Computed values

monoclinic ZrO2 (P21/c), Ga on Zr's site next to N on O's site, charge +1, spin 1/2, on the O site with 3 Zr at a mean 2.09 Å, about C1 symmetry, nucleus: Zr with 7 O at 2.02 to 2.37 Å, 3.29 Å from the atom with the most spin by r2SCAN on HSE06 geometries (remark: this charge is never the stable one; the isotropic part lacks core polarization; in a test radical the isotropic part was over 25% off the all-electron value) → axial ⁹¹Zr hyperfine coupling b (A∥ = a + 2b) -2.00 MHz
ordered Hf0.5Zr0.5O2 (Pc, monoclinic), interstitial H next to substitutional Y on the Zr site (H_i–Y_Zr), polar orthorhombic phase, Hf and Zr in alternate (001) planes, charge -1, spin 1/2, about C1 symmetry, nucleus: Zr with 7 O at 2.04 to 2.31 Å, 3.55 Å from the atom with the most spin by DD-PBE0 on HSE06 geometries (remark: hardly checked against measurements for such a metal; this charge is never the stable one; the orbital term is left out, and may be large; the isotropic part lacks core polarization) → axial ⁹¹Zr hyperfine coupling b (A∥ = a + 2b) -0.73 MHz